Task: estimate the rev-vdW-DF2 result for Ti(NH$_2$)F$_2$* + H* → Ti(NH$_2$)F* + HF* on TiN(100) (N/Ti termination) (remark: freeing the products takes more than this barrier; a reactant or product has no intact minimum).
Answer: d$_{TS}$(Ti-F), breaking bond 3.18 angstrom, F-H bond length in the transition state (forming bond) 1.07 angstrom, rigid-slab imaginary frequency at the first-order saddle point, given as a positive number 36 cm^-1, total net Bader charge of the adsorbed species in the TS geometry -0.15 e and zero-point vibrational energy correction to the forward reaction barrier 0.04 eV

Task: estimate the rev-vdW-DF2 result for TiF* → Ti* + F* on Al-terminated Al$_3$Ti(110).
Answer: d$_{TS}$(Ti-F), breaking bond 3.08 angstrom, rigid-slab imaginary frequency at the first-order saddle point, given as a positive number 156 cm^-1, total net Bader charge of the adsorbed species in the TS geometry -0.41 e and zero-point vibrational energy correction to the forward reaction barrier -0.02 eV